First-principles data

According to HSE06 on r²SCAN geometries, the B primary knock-on atom (PKA) in boron nitride (F-43m) (51.4 eV PKA bonded to 4 N, 184-atom supercell, 0 K, recoil along [1 1 0.17], 28° from the direction to a bonded neighbor, impact parameter 0.3 Å relative to the B atom 2.5 Å ahead, single trajectory) (remark: not checked against measurements) has a total formation energy of the relaxed residual defects of 14.42 eV.